DFT results

loss of one H atom from adsorbed HCHO to the Ru(0001) surface, leaving HCO* and H*, at a CH2CHCH2 precoverage of 2.9 per nm², in-plane cell area 1.02 nm²; harmonic transition-state theory on rev-vdW-DF2 (remark: this method missed its lab check on clean surfaces' barriers; any barrier to entering the layer is left out); log10 γ (reaction probability per gas-phase collision with the surface, no blocking by the layer, 300 °C) 0.0
the reaction MoO2I2* → MoO2I* + I* on Mo(110) precovered with 14.3 Al per nm², 1.12 nm² cell; harmonic transition-state theory on rev-vdW-DF2 (remark: this method missed its lab check on clean surfaces' barriers; may be too fast, as any rise to the separated fragments isn't counted); log10 of the reactive sticking coefficient at 300 °C 0.0
reaction Ir(MeCp)(chd)* → Ir(cyclo[CH2CHCHCHCHCH])(MeCp)* + H* on Ir(211) precovered with 7.7 NH per nm², 1.82 nm² cell, chd: 1,3-cyclohexadiene; harmonic transition-state theory on rev-vdW-DF2 (remark: this method missed its lab check on clean surfaces' barriers; the barrier may be far too high, as the path may not begin at the reactant's lowest pose; the barrier may be too low, as DFT didn't follow the whole path; DFT didn't follow the whole path; may be too fast, as any rise to the separated fragments isn't counted); log10 γ (reaction probability per gas-phase collision with the surface, no blocking by the layer, 300 °C) -3.7
the reaction SiCl4* → SiCl3* + Cl* on Co/Si-terminated CoSi(100) precovered with 3.4 CO per nm², 1.17 nm² cell; harmonic transition-state theory on r2SCAN+rVV10//rev-vdW-DF2 (remark: the same calculation in rev-vdW-DF2 missed its lab check on clean surfaces' barriers; any barrier to entering the layer is left out; DFT didn't follow the whole path; the slab's lower magnetic state isn't used; may be too fast, as any rise to the separated fragments isn't counted); log10 γ (reaction probability per gas-phase collision with the surface, no blocking by the layer, 300 °C) -0.6
reaction H2O2* → 2 OH* on Rh(111) precovered with 1.9 (MeCp) per nm², in-plane cell area 1.57 nm²; harmonic transition-state theory on optB88-vdW//rev-vdW-DF2 (remark: the same calculation in rev-vdW-DF2 missed its lab check on clean surfaces' barriers; any barrier to entering the layer is left out); log10 γ (reaction probability per gas-phase collision with the surface, no blocking by the layer, 300 °C) 0.0
the reaction Si3H8* → SiH3SiH2* + SiH3* on Si-terminated Mo3Si(110) precovered with 14.8 F per nm², 1.35 nm² cell; harmonic transition-state theory on r2SCAN+rVV10//rev-vdW-DF2 (remark: the same calculation in rev-vdW-DF2 missed its lab check on clean surfaces' barriers; the layer has a lower arrangement that the search missed; the surface itself rearranges; counts from the reactant's rearranged layer; the top may be too high, as its layer is in a higher form than the reactant's; may include a further rebuilding of the surface; the barrier may be too low, as DFT didn't follow the whole path; an earlier saddle may be higher); log10 γ (reaction probability per gas-phase collision with the surface, no blocking by the layer, 300 °C) -29.2
the reaction Si3H8* → SiH3SiH2* + SiH3* on Si-terminated C54-TiSi2(111) precovered with 3.9 (Cp) per nm², 1.82 nm² cell; harmonic transition-state theory on r2SCAN+rVV10//rev-vdW-DF2 (remark: the same calculation in rev-vdW-DF2 missed its lab check on clean surfaces' barriers; the layer has a lower arrangement that the search missed; the saddle has no imaginary mode on a rigid slab; the layer rearranges into a higher form than its reference, and a lower one may exist; DFT didn't follow the whole path); log10 γ (reaction probability per gas-phase collision with the surface, no blocking by the layer, 300 °C) -25.2